Calculated properties

We ran r2SCAN on a (210)-oriented surface of C15 Rh₂Y and found that its vacuum work function is 3.7 eV.

When the (11-20) surface of Sc2Pd3Ga [P-3m1] is calculated with r2SCAN, the vacuum work function is 3.8 eV.

We ran r2SCAN on the (103) surface of UNiAs2 [P4/nmm] and found that its vacuum work function is 4.0 eV.

We ran r2SCAN on a (001)-oriented surface of GeTa [Pnma, orthorhombic] and found that its vacuum work function is 4.3 eV.

When a (112)-oriented surface of AuMg₂Sr [Cmcm, orthorhombic] is calculated with r2SCAN, the vacuum work function is 3.2 eV.

We ran PBEsol on a (101̄2)-oriented surface of AlB2-type B₂Mg and found that its vacuum work function is 3.6 eV.

We ran r2SCAN on a (213̄1)-oriented surface of Ga₃Hf₂Ni [R3̄m, rhombohedral] and found that its vacuum work function is 4.0 eV.

We ran PBEsol on a (112̄2)-oriented surface of AcBiLi [P6̄m2, hexagonal] and found that its vacuum work function is 3.0 eV.

When the (211) surface of ScRu4Ga3 [Im-3m] is calculated with r2SCAN, the vacuum work function is 4.2 eV.

When a (102)-oriented surface of Ag₃GeTe₄ [I4̄2m, tetragonal] is calculated with r2SCAN+rVV10, the vacuum work function is 5.1 eV.

We ran r2SCAN on a (110)-oriented surface of AlLa₂Pd₂ [C2/c, monoclinic] and found that its vacuum work function is 2.3 eV.

When a (101)-oriented surface of C₂OZr₄ [C2/m, monoclinic] is calculated with r2SCAN, the vacuum work function is 2.9 eV.

When a (101̄2)-oriented surface of N₄Sc₂Zr₃ [P3̄m1, trigonal] is calculated with r2SCAN, the vacuum work function is 3.1 eV.

When the (001) surface of Rh5Pt2 [C2/m] is calculated with r2SCAN, the vacuum work function is 4.7 eV.

We ran r2SCAN on a (0001)-oriented surface of Ga₃Ti₅Zn [P6₃/mcm, hexagonal] and found that its vacuum work function is 3.6 eV.

When a (010)-oriented surface of PtSc₂ [Pnma, orthorhombic] is calculated with r2SCAN, the vacuum work function is 3.5 eV.

We ran r2SCAN on the (112) surface of ZrOsSi [Pnma] and found that its vacuum work function is 4.3 eV.

When the (20-1) surface of RuGe2 [C2/m] is calculated with r2SCAN, the vacuum work function is 4.9 eV.

When the (102) surface of Mg2ZrIn3 [P4/mmm] is calculated with r2SCAN, the vacuum work function is 3.9 eV.

When the (130) surface of TbNiIn2 [Cmcm] (no spin) is calculated with r2SCAN+rVV10, the vacuum work function is 3.9 eV.

When a (201)-oriented surface of OsPt₂Sc₈ [C2/m, monoclinic] is calculated with r2SCAN, the vacuum work function is 2.9 eV.

When the (331) surface of PdIn2 [Fm-3m] is calculated with r2SCAN, the vacuum work function is 4.3 eV.

When a (001)-oriented surface of Al₃MgNi [P2₁/m, monoclinic] (spin polarisation off) is calculated with r2SCAN, the vacuum work function is 4.0 eV.

When the (0001) surface of SnSiTe3 [P-31m] is calculated with r2SCAN+rVV10, the vacuum work function is 4.9 eV.

When the (10-1) surface of Sc6Zr2N [C2/c] is calculated with r2SCAN, the vacuum work function is 3.5 eV.

We ran r2SCAN on a (113)-oriented surface of Al₆HfMo [P4/mmm, tetragonal] and found that its vacuum work function is 4.2 eV.

When a (001)-oriented surface of Ga₃Mg₃Zn₂ [Cmcm, orthorhombic] is calculated with r2SCAN, the vacuum work function is 4.0 eV.

When a (101)-oriented surface of BaLi₁₀Mg₂ [Fmmm, orthorhombic] is calculated with r2SCAN, the vacuum work function is 2.8 eV.

We ran r2SCAN on a (110)-oriented surface of CsCl-type HgLi [Pm3̄m, cubic] and found that its vacuum work function is 3.6 eV.

We ran r2SCAN on a (103)-oriented surface of LaMg₆Sn₂ [P4/mmm, tetragonal] and found that its vacuum work function is 3.6 eV.

When a (110)-oriented surface of Co₅Ni₃ [Cmmm, orthorhombic] is calculated with r2SCAN, the vacuum work function is 4.5 eV.

When a (310)-oriented surface of N₅NbSc₄ [I4/m, tetragonal] is calculated with r2SCAN, the vacuum work function is 2.3 eV.